compound & system & method & remark & ΔE$_{mix}$ vs. isostructural 2D InSb$_{3}$Se$_{3}$Te$_{3}$ and 2D InSb$_{3}$Se$_{3}$S$_{3}$ [meV atom⁻¹] \\
\hline
ordered InSb$_{3}$Se$_{3}$Te$_{0.5}$S$_{2.5}$ & two-dimensional (2D) nanosheet & PET-OMAD-S (machine-learned potential) & - & 20.44 \\
ordered InSb$_{3}$Se$_{3}$Te$_{2.5}$S$_{0.5}$ & two-dimensional (2D) nanosheet & rev-vdW-DF2 & doubtful: it includes the strain energy of another functional's geometry & 16.62 \\